Q: What does r2SCAN give for a neutral Cu interstitial in As3Rb2 (Fmmm) (30-atom cell, Rb-rich growth conditions)?
A: The E_form is 1.50 eV.

Q: What does HSE06 give for Yb3Ag2HgGe3 (Amm2)?
A: The atomic volume is 22.1 Å3/atom.

Task: estimate the r2SCAN result for Mo5W3 (Im-3m).
Answer: a-axis length 6.315 Å

Q: What does r2SCAN give for HfN (P63/mmc)?
A: The a-axis length is 3.144 Å and the cell length c is 5.428 Å.

Task: estimate the r2SCAN+SOC result for the (10-11) surface of MgPt3Ga3 (R-3) (11.0 Å film) (remark: doubtful: it includes the strain energy of another functional's geometry).
Answer: surface energy per unit area 1.33 J m⁻²

Q: What does PET-OMat-S (machine-learned potential) give for Ni substituting for Co in VCo3 (Pm-3m) (1 in 24)?
A: The substitution energy E_sub is -0.07 eV.

Q: What does HSE06 give for neutral Zr on the In site in C3In2N3Zr8 (P-3m1) (vs. pure elements, 48 atoms/cell) (remark: doubtful: it includes the strain energy of another functional's geometry)?
A: The E_form is 1.71 eV.

Task: estimate the HSE06 result for a neutral missing Nb atom (next to 2 Cu, 10 Nb and 2 Ni) in CuNb6Ni (I4/mmm) (vs. pure elements, 32 atoms/cell) (remark: doubtful: it includes the strain energy of another functional's geometry).
Answer: E_form 2.66 eV